DFT results

Q: What does r2SCAN+rVV10//rev-vdW-DF2 give for the bond-breaking step CH₃CH₂OH* → CH₃CH₂O* + H* on bromine-precovered molybdenum (110), 5.3 Br nm⁻² (lateral cell area: 1.12 nm²) (remark: the same calculation in rev-vdW-DF2 missed its lab check on clean surfaces' barriers; the layer rearranges into a higher form than its reference, and a lower one may exist)?
A: The intrinsic activation energy of the surface step, from the adsorbed reactant is 0.54 eV, the E_TS − E(separately adsorbed products) is 1.93 eV and the ΔE_TS relative to the clean surface (gas-phase reference for both) is 0.47 eV.

Q: What does rev-vdW-DF2 give for the reaction Rh(C2H4)2(Cp)* → Rh(C2H4)(Cp)* + C2H4* on Rh(111) precovered with 1.3 (Cp) per nm² (lateral cell area: 1.57 nm²) (remark: this method missed its lab check on clean surfaces' barriers)?
A: The intrinsic activation energy of the surface step, from the adsorbed reactant is 1.05 eV and the ΔE_TS relative to the clean surface (gas-phase reference for both) is -0.19 eV.

Task: estimate the RPBE//rev-vdW-DF2 result for the surface reaction Mo(NH₂)(CO)₄(ads) → Mo(NH₂)(CO)₃(ads) + CO(ads) on Mo/N-terminated β-Mo₂N(001).
Answer: intrinsic activation energy of the surface step, from the adsorbed reactant 0.02 eV

Task: estimate the optB88-vdW//rev-vdW-DF2 result for bond scission in CHC* to give CH* and a carbon adatom on Ru(0001) with a pre-existing oxygen adlayer of 3.9 atoms per nm² (lateral cell area: 1.02 nm²) (remark: the same calculation in rev-vdW-DF2 missed its lab check on clean surfaces' barriers).
Answer: intrinsic activation energy of the surface step, from the adsorbed reactant 1.23 eV, E_TS − E(separately adsorbed products) 0.96 eV and ΔE_TS relative to the clean surface (gas-phase reference for both) 0.85 eV

Task: estimate the optB88-vdW//rev-vdW-DF2 result for H loss from adsorbed cyclopentadienyl to give cyclo[CCHCHCHCH]* and H* on Ir(111) (remark: the same calculation in rev-vdW-DF2 missed its lab check).
Answer: intrinsic activation energy of the surface step, from the adsorbed reactant 1.21 eV

Q: What does optB88-vdW//rev-vdW-DF2 give for the surface reaction NHCHCHN_ads → NCHCHN_ads + H_ads on NiAl(110), Al/Ni termination (remark: the same calculation in rev-vdW-DF2 missed its lab check)?
A: The intrinsic activation energy of the surface step, from the adsorbed reactant is 1.10 eV.

Q: What does r2SCAN+rVV10//rev-vdW-DF2 give for decomposition of adsorbed CH₂C to adsorbed CH₂ and adsorbed atomic carbon on Al/Ir-terminated IrAl(110) (remark: the same calculation in rev-vdW-DF2 missed its lab check)?
A: The intrinsic activation energy of the surface step, from the adsorbed reactant is 2.08 eV.

Q: What does r2SCAN+rVV10//rev-vdW-DF2 give for the reaction cyclo[CH(Si)CHCHCHCH]* → (Cp)* + Si* on Si-terminated C49-TiSi2(021) (axes a < c < b) (remark: the same calculation in rev-vdW-DF2 missed its lab check)?
A: The intrinsic activation energy of the surface step, from the adsorbed reactant is 0.63 eV.

Task: estimate the optB88-vdW//rev-vdW-DF2 result for the reaction TiCpCl3* → TiCpCl2* + Cl* on Al-terminated γ-TiAl(110) (remark: the same calculation in rev-vdW-DF2 missed its lab check; only an estimate, as no saddle converged).
Answer: intrinsic activation energy of the surface step, from the adsorbed reactant 0.17 eV and E_TS − E(gas-phase reactant) -0.91 eV

Task: estimate the optB88-vdW//rev-vdW-DF2 result for the CHCHCHCHCH* → CHCHCH* + C₂H₂* reaction on silicon-terminated MnP-type RhSi(011) (axes b < a < c) (remark: the same calculation in rev-vdW-DF2 missed its lab check).
Answer: intrinsic activation energy of the surface step, from the adsorbed reactant 1.17 eV

Task: estimate the rev-vdW-DF2 result for decomposition of adsorbed Al(CH₂CHCH₂)Cl₂ to adsorbed AlCl₂ and adsorbed CH₂CHCH₂ on Al/Rh-terminated RhAl(110) (remark: this method missed its lab check).
Answer: intrinsic activation energy of the surface step, from the adsorbed reactant 0.29 eV and E_TS − E(gas-phase reactant) -2.27 eV

Task: estimate the RPBE//rev-vdW-DF2 result for splitting of chemisorbed Si₃H₈ into adsorbed SiH₃SiHSiH₃ and a hydrogen adatom on Si-terminated Mo₃Si(110) (remark: it probably has a faster way to split).
Answer: intrinsic activation energy of the surface step, from the adsorbed reactant 0.53 eV and E_TS − E(gas-phase reactant) -0.42 eV